Simulation summary

Task: estimate the r2SCAN result for AlTh (Cmcm, #63).
Answer: C44 31.3 GPa, C55 79.8 GPa and C66 35.0 GPa

Task: estimate the r2SCAN result for NbScZn8Zr2 (R3m, #160).
Answer: density of states at the Fermi energy 0.44 per eV per atom

Q: What does r2SCAN give for Y2RuGa6 (P-3m1)?
A: The density of states at the Fermi energy is 0.64 per eV per atom.

Q: What does r2SCAN give for Ti3Pd12Ag (P4/mmm)?
A: The reflectance at 450 nm is 63 %, the reflectance at 550 nm is 63 %, the reflectance at 633 nm is 67 % and the reflectance at 650 nm is 67 %.